[r²SCAN+rVV10] Cd3ZnS2Te2 (space group R3m, no. 160): average volume per atom = 28.0 Å^3/atom
[EAM (force field)] Pd4NiAu (space group P4/mmm, no. 123) (remark: without LO-TO splitting): top zone-centre optical mode = 233 cm-1